DFT results

| formula | symmetry | method | result |
|---|---|---|---|
| SnPd₇Ge₂ | I4/mmm | r2SCAN | minimum Pd–Ge interatomic distance 2.49 angstrom; NN Pd–Pd separation 2.85 angstrom; minimum Pd–Sn interatomic distance 2.85 angstrom |
| CrZn₂O₄ | Imma | r2SCAN+U | minimum Cr–O interatomic distance 1.90 angstrom; minimum Zn–O interatomic distance 1.95 angstrom |
| Cr₂FeSeS₃ | Imm2 | r2SCAN | minimum Fe–S interatomic distance 2.29 angstrom; minimum Cr–S interatomic distance 2.41 angstrom; minimum Fe–Se interatomic distance 2.41 angstrom |
| Cd₂Ca₃O₅ | C2/m | r2SCAN | minimum Cd–O interatomic distance 2.35 angstrom; minimum Ca–O interatomic distance 2.36 angstrom |
| AuNaGe | Imm2 | r2SCAN | NN Ge–Ge separation 2.55 angstrom; minimum Au–Ge interatomic distance 2.58 angstrom; minimum Na–Au interatomic distance 3.01 angstrom; minimum Na–Ge interatomic distance 3.08 angstrom |
| AgPd₁₄Zr | P4/mmm | r2SCAN | NN Pd–Pd separation 2.77 angstrom; minimum Zr–Pd interatomic distance 2.78 angstrom; minimum Pd–Ag interatomic distance 2.79 angstrom |
| FrPH₂ | Pmmn | r2SCAN+rVV10 | minimum P–H interatomic distance 1.43 angstrom; minimum Fr–H interatomic distance 3.18 angstrom |
| Al₁₄GaZn | Amm2 | r2SCAN | NN Al–Al separation 2.81 angstrom; minimum Ga–Al interatomic distance 2.81 angstrom; minimum Zn–Al interatomic distance 2.82 angstrom |
| Mn5Sb | Cmmm | r2SCAN | NN Mn–Mn separation 2.67 angstrom; minimum Mn–Sb interatomic distance 2.84 angstrom |
| Mg₆Y₅Ca | Immm | r2SCAN | minimum Y–Mg interatomic distance 3.29 angstrom; minimum Ca–Mg interatomic distance 3.35 angstrom |
| C14H16O3S | P-1 | r2SCAN+rVV10 | minimum H–O interatomic distance 1.01 angstrom; minimum C–H interatomic distance 1.08 angstrom; minimum C–O interatomic distance 1.23 angstrom; NN C–C separation 1.36 angstrom; minimum C–S interatomic distance 1.74 angstrom |
| Al₆Au₁₂Mg | R-3 | r2SCAN | minimum Au–Al interatomic distance 2.51 angstrom; minimum Mg–Au interatomic distance 2.83 angstrom |